Calculated properties

Task: estimate the vdW-DF2 result for ordered Cs0.5K0.5Na0.5Li0.5Te (space group No. 25).
Answer: CsKNa2Te2–CsKLi2Te2 mixing energy (P4mm endmembers as reference) 16.41 meV atom⁻¹